According to SG4, Al3 In1 O4 in Amm2, No. 38 (remark: doubtful: the cell and its end members may not have kept one structure) has an energy of mixing from InO and AlO in the I4/mmm structure of -19.66 meV/atom.